Simulation summary

Calculations on a two-dimensional crystal of ZrTiTe4 (+1.5% biaxial strain in its plane) with PBEsol yield a strain-induced change in total energy of 2.717 meV/atom and an avg. in-plane σ2D (tension > 0) of 0.847 N/m.